Computed values

With r2SCANh, we obtain for Cl6CoMo (space group P1) a band gap calculated with the r2SCANh hybrid functional of 1.05 eV and a ΔE_g (smallest vertical gap minus band gap, r²SCANh) of 0.00 eV.
Calculations on CrHO4Si (space group Pm) with r2SCANh yield a band gap calculated with the r2SCANh hybrid functional of 4.56 eV and a ΔE_g (smallest vertical gap minus band gap, r²SCANh) of 0.08 eV.
Calculations on FePO4 (ferric orthophosphate) (space group C222_1) with r2SCANh yield a band gap calculated with the r2SCANh hybrid functional of 3.80 eV and a ΔE_g (smallest vertical gap minus band gap, r²SCANh) of 0.01 eV.
With r2SCANh, we obtain for Y4Ag4O9 (space group R3m) a band gap calculated with the r2SCANh hybrid functional of 1.09 eV and a ΔE_g (smallest vertical gap minus band gap, r²SCANh) of 0.08 eV.
Calculations on Ag2CrCs2S4 (space group Ibam) with r2SCANh yield a band gap calculated with the r2SCANh hybrid functional of 1.53 eV and a ΔE_g (smallest vertical gap minus band gap, r²SCANh) of 0.02 eV.
Calculations on Cs5Lu3Cr2S10 (space group R-3m) with r2SCANh yield a band gap calculated with the r2SCANh hybrid functional of 2.36 eV and a ΔE_g (smallest vertical gap minus band gap, r²SCANh) of 0.04 eV.
With r2SCANh, we obtain for alpha-manganous sulfide a band gap calculated with the r2SCANh hybrid functional of 2.71 eV.
With r2SCANh, we obtain for FeO4Sr2 (space group Cmce) a band gap calculated with the r2SCANh hybrid functional of 0.99 eV and a ΔE_g (smallest vertical gap minus band gap, r²SCANh) of 0.06 eV.